Calculated properties

With optB86b-vdW, we obtain for a bilayer of H-WSTe (S-W-Te from the bottom) in AbA BcB stacking (stacking order: bottom → top, anions: uppercase) (remark: not checked against measurements; rough, as the gap is nearly or fully closed; sensitive to the choice of valence shells) an interlayer spacing between the facing atomic planes of 3.200 Å.